DFT results

formula, symmetry, case, theory, remark, result, experimental value
TaSi2, -, "(001) thin film, slab thickness of about 8 Å", r2SCAN+D3(BJ), -, calculated band gap E_g 0.0 eV, -
rhombohedral NiPd, "R-3m, no. 166", -, SevenNet-0 (machine-learned potential), -, mean atomic volume 13 A^3/atom, -
β-TaNO, P21/c, "(001) surface, 5.2 Å film", r2SCAN, -, VBM depth below vacuum 6.7 eV, -
alpha-quartz GeO2, -, "(0001)-oriented surface, film thickness 5.7 Å", PBE+D3(BJ), -, calculated smallest direct gap 1.933 eV, "bulk GeO2 (hexagonal, quartz type, P3121): band gap 6.6 eV"
monoclinic TiSn2S6, "C2/m, no. 12", "nanosheet, 1L nanosheet", LDA, -, EA 6.1 eV, -
dhcp Al, "P63/mmc, no. 194", "(0001)-oriented surface, film thickness 7.1 Å", SCAN, -, vacuum work function 3.9 eV, "Al (fcc, Fm-3m): work function 4.08 eV"
NbWS3Te, P3m1, "Ta substituting for W, 1 in 4", PBE+D3(BJ), doubtful, mean density of states in a window of roughly ±0.4 eV centred on E_F 0.589 states/eV per atom, -
tetragonal In2GaAlN4, "I-4, no. 82", "Al_In× (site 2 of 2), vs. pure elements, 32 atoms/cell", PBEsol, -, energy of formation -2.5 eV, -